Computed values

- α-cristobalite SiO2(101) with OSi(CH3)3 and OH surface densities of 2.4 and 2.4 nm⁻², respectively, band of the bend of OH bonded to Si (mixed with the rock of CH3 bonded to Si; 2 modes per cell), cell covering 1.6 square nanometres: r2SCAN+rVV10 (remark: such values missed their lab check in r2SCAN+rVV10; one of several forms of this termination; less sure, as it couples to atoms that were held) lowest harmonic frequency in the band 842 cm-1, highest harmonic frequency in the band 848 cm-1